Calculated properties

Crystal; Symmetry; Method; Result
CrFeNb; Imma; r2SCAN meta-GGA; "niobium 4d occupation number per atom 4.3; occupied Nb 4d band center relative to the Fermi level -2.26 eV; chromium 3d occupation number per atom 5.2; occupied Cr 3d band center relative to the Fermi level -1.92 eV; iron 3d occupation number per atom 6.7; occupied Fe 3d band center relative to the Fermi level -2.73 eV"
ordered K0.4Na0.6H; C2/m; r2SCAN meta-GGA; energy separation ΔE to the next valence band 0.36 eV